Calculated properties

compound & space group & system & functional & result \\
\hline
DyPaO4 & I4_1/amd & temperature: 300 & r2SCAN & κL along the highest-κ direction at room temperature (r2SCAN, BTE) 10.07 W/mK; average LTC at room temperature excluding isotope scattering, from r2SCAN Boltzmann transport calculations 9.94 W/mK; r2SCAN four-phonon scattering fraction for heat-carrying modes at room temperature 3.6 %; phonon mean free path at 50% cumulative lattice thermal conductivity at room temperature (BTE, r2SCAN) 19.7 nm; a-axis lattice thermal conductivity at room temperature (r2SCAN, phonon BTE) 9.86 W/mK; phonon thermal conductivity along b at room temperature from r²SCAN Boltzmann transport calculations 9.86 W/mK \\
FeTaO4 & P2/c & (11-1) surface & r2SCAN & surface energy 1.02 J m-2 \\